Calculated properties

With r2SCAN+rVV10, we obtain for tBuCOOH adsorbed on Mo(110), with half a layer of O in threefold hollows (2×1) (coverage 0.89 per nm², intact) a net Bader charge on the adsorbate of 0.02 e and a work function change on adsorption of -0.97 eV.

With rev-vdW-DF2, we obtain for SiBrN(CH3)2 adsorbed on Si-terminated tetragonal WSi2(112) a net Bader charge on the adsorbate of -0.35 e, a work function change on adsorption (one adsorbate per 1.24 nm²) of -0.65 eV and a highest harmonic wavenumber of the adsorbate of 3028 cm-1.

With rev-vdW-DF2, we obtain for Ru(acac)3 adsorbed on Al-terminated RuAl(100) precovered with 1.2 acac per nm² (1.61 nm² cell, acac: acetylacetonate) a net Bader charge on the adsorbate of -2.59 e, a work function change on adsorption of 0.02 eV and a highest harmonic wavenumber of the adsorbate of 3099 cm-1.

Calculations on the CH₃N(C)CH/W(110) adsorption system with rev-vdW-DF2 yield a net Bader charge on the adsorbate of -1.37 e, a work function change on adsorption (one adsorbate per 1.14 nm²) of -0.62 eV and a highest harmonic wavenumber of the adsorbate of 3053 cm-1.